DFT results

With PBE with spin-orbit coupling, by independent particles and with the shift to HSE06's gap, at long wavelengths, we obtain for I6In2Zr in #14 (gap: HSE06, wavelength: 589, thickness: 500) an index of refraction n(λ → ∞) at the independent-particle level with spin-orbit effects of 2.69 and a zero-frequency IPA birefringence including spin–orbit interaction of 0.067. Calculations on BKO4Si in #159 (gap: HSE06, wavelength: 193, thickness: 500) with PBE with spin-orbit coupling, by independent particles and with the shift to HSE06's gap, at long wavelengths yield an index of refraction n(λ → ∞) at the independent-particle level with spin-orbit effects of 1.61 and a zero-frequency IPA birefringence including spin–orbit interaction of 0.003.